formula & system & functional & remark & result \\
\hline
OH-terminated α-cristobalite SiO$_{2}$(101) bearing 4.9 single Si–OH groups per square nanometer & C atom (in C8H20MoN3; bonded to 3 H and C; one of 6 alike) of the adsorbed product of the step O-Mo(NtBu)2(NMe2)* + NH3 → O-Mo(NtBu)2(NH2)* + HNMe2 (earlier: Mo(NtBu)2(NMe2)2 binds at O-H and loses NMe2 as HNMe2), surface concentration Γ = 0.61 nm⁻² & r2SCAN ΔSCF on r2SCAN+rVV10 geometries & its lab check passed, but had no case like this; the product may have lower forms & C 1s binding energy (referenced to the vacuum level of the adsorbate-free surface, calibrated to one measured line) 290.18 eV \\
hydroxylated monoclinic HfO2(-111), with 2.3 terminal OH and 2.3 bridging OH per nm² & C atom (in C13H17Hf; bonded to 3 C and Hf; one of 2 alike) of the adsorbed product of the step O-H* + Hf(MeCp)2Me(OMe) → O-Hf(MeCp)2Me* + MeOH, coverage 0.76 per nm² & PBEsol ΔSCF on r2SCAN+rVV10 geometries & its lab check passed, but had no case like this; the product may have lower forms & C 1s binding energy (referenced to the vacuum level of the adsorbate-free surface, calibrated to one measured line) 289.68 eV \\
Ru(0001), with a quarter layer of O in hcp hollows (2×2) & C atom (bonded to 3 H and N; one of 10 alike) of intact adsorbed Ta(NMe2)5, coverage 0.99 per nm² & RPBE ΔSCF on r2SCAN+rVV10 geometries & its lab check passed, but had no case like this; the hole is probably overscreened in this small cell & binding energy E$_{b}$ of the carbon 1s level with respect to the Fermi energy after calibration to one experimental line 285.67 eV \\
clean α-Al$_{2}$O$_{3}$(0001) surface & C atom (bonded to 3 H and Si; C-Si 1.85 Å) of intact adsorbed SiMe2(NMe2)2, surface concentration Γ = 0.73 nm⁻² & PBEsol ΔSCF on r2SCAN+rVV10 geometries & its lab check passed, but had no case like this; at best metastable, as a reacted form is lower & C 1s binding energy (referenced to the vacuum level of the adsorbate-free surface, calibrated to one measured line) 289.65 eV \\
pristine molybdenum (110) substrate & C atom (in C12H11Mo; bonded to H, 2 C and Mo, and to Mo of the surface; C-C 1.43 to 1.47 Å, C-Mo 2.47 Å, C-surface Mo 2.70 Å) of reacted Mo(C6H6)2 (split into C12H11Mo (on Mo) and H (on Mo)), surface concentration Γ = 0.89 nm⁻² & PBEsol ΔSCF on r2SCAN+rVV10 geometries & its lab check passed, but had no case like this; other products may be lower & binding energy E$_{b}$ of the carbon 1s level with respect to the Fermi energy after calibration to one experimental line 284.38 eV \\